Calculated properties

According to PBEsol on r²SCAN geometries, Ti migration by the vacancy mechanism in W [Im-3m] (on W's site, paired with a vacancy of W) (remark: not checked against measurements) has an activation energy for migration in three dimensions of 1.84 eV, a highest saddle-point energy for solute jumps, relative to the most stable solute–vacancy pair of 1.36 eV and an impurity–vacancy binding energy (positive if attractive) of -0.08 eV.

According to r²SCAN + Boltzmann transport with a constant mean free path, SrRu2P2 [I4/mmm] (r2SCAN structure) (remark: not checked against measurements) has an orbital contribution to the transverse MR ratio (3-axis avg., B·λ = 100 T·nm) of 0.36 %, an orbital contribution to the transverse MR ratio (3-axis avg., B·λ = 1000 T·nm) of 16 %, a longitudinal Lorentz-force magnetoresistance Δρ/ρ_0 (three-axis mean, B × mean free path = 100 T nm) of 0.056 % and a longitudinal Lorentz-force magnetoresistance Δρ/ρ_0 (three-axis mean, B × mean free path = 1000 T nm) of 1.7 %.

According to PBEsol ΔSCF on r²SCAN+rVV10 geometries, a Cl atom (in Cl2Zr; bonded to Zr; accepting an H bond from O) of the adsorbed product of the step O-H* + O-ZrCl3* → (O)2ZrCl2* + HCl (earlier: ZrCl4 binds at O-H and loses Cl as HCl) on (0001)-oriented α-Al2O3 with its surface hydroxylated to 15.3 bridging OH per nm² (surface coverage 0.73 nm⁻²) (remark: not checked against measurements; the product may have lower forms) has a Cl 2p3/2 BE shift (reference: Cl attached to Zr in ZrCl4 vapor) of -3.28 eV.

At the optB88-vdW//rev-vdW-DF2 level, Rh(cyclo[C(CHCH3)CHCHCHCH])(cod) adsorbed on Rh(111) (cod: 1,5-cyclooctadiene) (remark: the same calculation in rev-vdW-DF2 missed its lab check; some starts fell apart, so it may be short-lived) shows a ΔE_f (vs. Rh(s), CH4(g), H2(g)) of 12.04 eV.

According to RPBE//rev-vdW-DF2, CH3CH adsorbed on the Al/Rh-terminated RhAl(110) surface (remark: the same calculation in rev-vdW-DF2 missed its lab check) has an energy of formation from CH4(g) and H2(g) of 2.56 eV.

At the optB88-vdW//rev-vdW-DF2 level, SiH2F2(ads) → SiH2F(ads) + F(ads) on the Ir(211) surface (remark: not checked against measurements; a pose with a barely broken bond is lower) shows a ΔE_r (each adsorbed species calculated separately) of -0.02 eV.

According to transition-state theory on ωB97M-V//r²SCAN+rVV10, the reaction OH* + Hthd → thd* + H2O (Hthd = 2,2,6,6-tetramethyl-3,5-heptanedione (enol)) on amorphous SiO2 surface with an OH density of 4.1 nm⁻² (supercell area 1.45 nm², p_gas = 10 Pa) (remark: not checked against measurements; one patch of a glass that a learned potential made; the slab has a lower form) has an E_A (Arrhenius) for volatile product desorption at 250 °C of 0.29 eV and a log10 of the desorption rate constant of the gaseous product in s⁻¹ at 250 °C of 12.8.

According to r²SCAN on r²SCAN+rVV10 geometries, the adsorbed product of the step Ru(dmbd)(CO)3 → C9H9O3Ru* + H* (Ru(dmbd)(CO)3 dissociates at a C-H bond of one of the diene's methyls; dmbd = 2,3-dimethylbutadiene) on Ru(0001) (clean surface) (surface coverage 0.99 nm⁻²) (remark: the product may have lower forms) has a WF after adsorption of 4.48 eV.

According to r²SCAN-D4//rev-vdW-DF2, solid Ga(C5H11N)Cl3 (C5H11N has SMILES C1CCNCC1) (molecular crystal, space group P-1, 2 formula units per primitive cell) (remark: the same calculation in rev-vdW-DF2 missed its lab check on differences between like compounds) has an electronic sublimation energy (no vibrational corrections) of 107.9 kJ mol⁻¹, an enthalpy of sublimation at 298 K of 103.6 kJ mol⁻¹ and a static sublimation energy (D4 dispersion term only) of 47.4 kJ mol⁻¹.

At the PBE0-D3(BJ)//ωB97X-D3(BJ) level, the gas-phase ion-pair formation e⁻ + TeHPh → TePh⁺ + H⁻ + e⁻ (remark: not checked against measurements) shows a minimum energy thermochemically required for the reaction at 0 K of 9.81 eV.

According to one-shot HSE06 on r²SCAN+rVV10 orbitals and geometries, a freestanding 6-cation-layer (-201) slab cleaved from bulk C2/m β-Ga2O3 (indexed on a 12.2 × 3.0 × 5.8 Å cell, 2×1 cell, with 1 × (3 O replaced by 2 N) on each face per 45 Å² cell) (remark: not checked against measurements; the k-mesh can miss a band edge) has an E_ea relative to the bulk conduction-band edge (mean of both sides) of 4.27 eV.

According to PW6B95-D3(BJ)//ωB97X-D3(BJ), gas-phase ligand exchange between TaF5 and TiCl4 to form TaClF4 and TiCl3F (remark: not checked against measurements) has an enthalpy change from reactants to products at 298 K of 7.1 kJ mol⁻¹.

At the HSE06 ΔSCF on r²SCAN+rVV10 geometries level, a Si atom (in Cl4Si2; bonded to 2 Cl and Si, and to O of the surface; one of 2 alike) of reacted Si2Cl6 (split into Cl4Si2 (on Hf and O) and 2 × Cl (on Hf)) on clean m-HfO2(-111) (surface coverage 0.76 nm⁻²) (remark: not checked against measurements; other products may be lower) shows a ΔE_B(Si 2p3/2) relative to Si coordinated by 3 Cl and one Si in Si2Cl6 gas of -1.15 eV.

At the r²SCAN+rVV10 level, the reaction SiH3Cl(g) → SiH2Cl* + H* (dissociative adsorption; SiH2Cl goes to the Ge atom and H to the Si atom) at neighbouring atoms of two dimers in one row (bare Si and bare Ge) on 2×1 reconstruction of the clean Si(001) surface (2.36 nm² supercell) shows a transition-state interatomic distance of the Si–Ge bond made in the reaction of 2.73 Å, a transition-state interatomic distance of the H–Si bond made in the reaction of 1.72 Å, a d(Si–H) at the TS (bond cleaved) of 1.70 Å and a lower bound on the imaginary frequency of the transition state of 117 1/cm.

According to DFT-r2SCAN, polar orthorhombic (Pca21) HfO2 with Gd on 12.5% of the cation sites, Si on 6.25% of the cation sites and compensating vacancies on 3.12% of the O sites (stress-free, one quasi-random Hf26Gd4Si2O62 cell, single domain, axis 1 the long one and 3 along the polarization as counted from fluorite) (remark: not checked against measurements; the polar phase is strongly distorted) has an e31 of -1.75 C/m2, an e32 of -1.56 C/m2, an e15 of -0.04 C/m2 and an e24 of 0.86 C/m2.

At the r²SCAN+rVV10 level, B-doped wurtzite Ga0.75Sc0.25N with B on 8.33% of cation sites (fully relaxed, single Ga32Sc12B4N48 SQS, single domain) (remark: this method missed its lab check) shows a piezoelectric charge constant d33 of 8.9 pm/V, a piezoelectric charge constant d31 of -3.6 pm/V, a piezoelectric charge constant d15 of -3.4 pm/V and a d33,f with in-plane substrate clamping, along c of 5.84 pm/V.

At the r²SCAN+rVV10 level, the GaN(0001) surface with 3/4 ML OH and 1/4 ML H2O atop Ga, after substitution of Cl for 1.0 OH per nm² (1.05 nm² supercell) (remark: the polar slab has an unscreened field; the starting surface has a lower form) shows a mean Bader charge per added chlorine atom bonded to 1 Ga of -0.65 e and an average Cl-Ga distance for added Cl with 1 bonded Ga neighbors of 2.206 Å.

According to rev-vdW-DF2//PBE0-D3(BJ), the gas-phase reaction CH3NHCN → CH2NCN + H2 (remark: not checked against measurements) has a molar enthalpy of reaction at 298 K of 107.9 kJ mol⁻¹.

According to r²SCAN-D4//PBE0-D3(BJ), the gas-phase reaction Al(N(CH3)2)2(EtCp) → AlH(N(CH3)2)(EtCp) + CH3NCH2 (remark: not checked against measurements) has a molar enthalpy of reaction at 298 K of 151.8 kJ mol⁻¹.

According to HSE06 on r²SCAN geometries, an O atom (bonded to 1 In, 1 Ga and 2 Zn; 3.16 Å from the defect) at interstitial H (charge -1; as H on metal; nearest metals Zn at 1.6 Å, Zn at 2.0 Å, In at 2.7 Å, Ga at 2.8 Å and Zn at 3.1 Å) in amorphous InGaZnO4 generated with a cooling rate of 270 K/ps (remark: such values missed their lab check; a learned potential made the glass; usually not the lowest form at this charge; includes a lasting rearrangement of the glass) has a ¹⁷O quadrupole coupling constant (C_Q) of 2.52 MHz.

At the DD-RSH-CAM level, Sc_{Si} in N2OSi2 [Cmc2_1] (remark: a lower state may be missing; this method missed its lab check on levels) shows a PL band width W(300 K) for electron capture by the 0 state of 0.83 eV.

According to DD-r²SCAN, Mn on Zn's site in wurtzite ZnO [P63mc] (net spin 4 μB at charge +1 and 5 μB at charge 0) (remark: the carrier changes its orbital on the way; from an extrapolated curve; such barriers missed their lab check, and real ones can be far lower) has a classical barrier to hole trapping by the defect in charge state 0, from configuration-coordinate curves of 0.01 eV.

At the ωB97M-V//ωB97X-D3(BJ) level, the gas-phase DEA pathway of GeH(OH)2 with GeH(OH)⁻ as the ionic fragment and OH as the neutral fragment (remark: not checked against measurements) shows a minimum energy thermochemically required for the reaction at 0 K of 2.16 eV.

According to DFT-r2SCAN, CaF2 [Fm-3m] (CaF2-type, under pure shear stress on (001) along [100]) (remark: past the first instability in r2SCAN) has a true stress in shear at 24.5% strain of 8.36 GPa, a true stress in shear at 28% strain of 9.31 GPa, a true stress in shear at 31.5% strain of 10.1 GPa, a true stress in shear at 35% strain of 10.7 GPa, a true stress in shear at 38.5% strain of 11.0 GPa and a true stress in shear at 42% strain of 11.1 GPa.

According to binary-encounter-Bethe (BEB) theory on Hartree-Fock orbitals with an ωB97M-V threshold, gaseous InMe2Cl (name: chlorodimethylindium) (remark: not checked against measurements) has a total electron-impact ionization cross section Q_ion(10 eV) of 0.0271 Å², a total electron-impact ionization cross section Q_ion(12 eV) of 0.453 Å², a total electron-impact ionization cross section Q_ion(15 eV) of 1.86 Å², a total electron-impact ionization cross section Q_ion(20 eV) of 4.97 Å², a total electron-impact ionization cross section Q_ion(30 eV) of 8.97 Å² and a total electron-impact ionization cross section Q_ion(50 eV) of 12.4 Å².

At the RPBE//rev-vdW-DF2 level, the Al(CH3)2Cl2* + TaCl4* → Ta(CH3)Cl4* + Al(CH3)Cl2* step on the (110) surface of Al3Ta with Al termination (remark: this method puts whole depositions too far uphill; the program warned about an electronic state) shows a ΔE_r (each adsorbed species calculated separately) of 0.58 eV.

At the a mean-field microkinetic model on rev-vdW-DF2 (worse than guessing on published processes) level, thermal ALD of IrSi on Si-terminated IrSi(011) (axes b < a < c) from Ir(EtCp)(cod), then SiH2Cl2 (doses: 10 Pa for 2 s then 100 Pa for 10 s, with 5 s purges, cod: 1,5-cyclooctadiene) (remark: this model missed its lab check; growth from the precursor alone may be false; the model has no sink for the precursor's carbon, so any that stays limits growth; some by-products' volatility is assumed; no growth of IrSi, with solid C favoured; that may be false, as this functional puts deposition too far uphill; not yet steady) shows a net Ir atom uptake per ALD cycle at 200 °C of 0.00 atoms/nm², a net Si atom uptake per ALD cycle at 200 °C of 0.00 atoms/nm², a net Ir atom uptake per ALD cycle at 300 °C of 0.00 atoms/nm² and a net Si atom uptake per ALD cycle at 300 °C of 0.00 atoms/nm².

According to DFT-HSE06, a stack of SiO2 on Si(110) (model 2) (int. 1) (remark: one small model of the interface; this method missed its lab check) has a VBO, Si relative to a-SiO2, E_v(Si) − E_v(a-SiO2) of 3.63 eV and a conduction band minimum of amorphous SiO2 relative to the Si conduction band minimum of 2.72 eV.

According to r²SCAN+rVV10, wurtzite Al0.75Sc0.25N with Y on 16.7% of the cation sites (stress-free, one quasi-random Al28Sc12Y8N48 cell, single domain) (remark: this method missed its lab check) has a piezoelectric charge constant d33 of 26.7 pm/V, a piezoelectric charge constant d31 of -10.3 pm/V, a piezoelectric charge constant d15 of -3.5 pm/V and a d33,f with in-plane substrate clamping, along c of 13.05 pm/V.

According to ωB97M-V//ωB97X-D3(BJ), the reaction GeH2Cl2⁺(g) → GeHCl2⁺(g) + H(g) (remark: not checked against measurements) has a dissociation energy at 0 K of 0.64 eV.

At the HSE06 on r²SCAN+rVV10 geometries level, AlN, layered hexagonal, buckling suppressed by constraint, cation-site dopants Sr (4.17%) and Sn (4.17%) (0 GPa, Al44Sr2Sn2N48 quasirandom supercell, single configuration) (remark: not checked against measurements) shows a ΔE vs. wurtzite (B4) of 265.6 meV per formula unit.

At the rev-vdW-DF2//r²SCAN+rVV10 level, the reaction Cl* + H* → HCl(g) (recombinative desorption) at two bonded surface atoms (Ge-Cl and Sn-H) on otherwise H-passivated Ge(110) surface (1.36 nm² supercell) (remark: r2SCAN+rVV10 missed its lab check on barriers) shows an activation energy E_a of 1.51 eV and a reverse barrier from the adsorbed products of 0.43 eV.